{"compound": "hexagonal NaAuF2", "space_group": "P6_222, #180", "method": "HSE06", "formation enthalpy [eV/atom]": -1.68}
{"compound": "orthorhombic CaYIr4B4", "space_group": "F222, #22", "method": "r2SCAN", "formation enthalpy [eV/atom]": -0.81}